Compound  Space group  Case  Functional  Remark  Highest-frequency Γ mode without LO–TO splitting [cm^-1]
CaIn2O4  Cmcm  +0.5% biaxial strain in the (100) plane  r2SCAN meta-GGA  without LO-TO splitting  624